{"compound": "a-InGaZnO4 at a low density of 4.75 g/cm³", "system": "H atom (neighbours Zn at 1.65 Å (which has 3 O), Zn at 1.68 Å (4 O); nearest O at 2.56 and 2.68 Å) at an O vacancy holding one H (charge +1; as H on metal; the missing O was bonded to 1 In, 1 Ga and 2 Zn; nearest metals Zn at 1.7 Å, Zn at 1.9 Å, Ga at 2.2 Å, In at 2.5 Å and Zn at 3.1 Å)", "method": "HSE06 on r2SCAN geometries", "remark": "such values missed their lab check, which had only other elements; a learned potential made the glass", "²H NMR quadrupolar coupling parameter C_Q [MHz]": 0.077, "electric-field-gradient (EFG) asymmetry η": 0.30}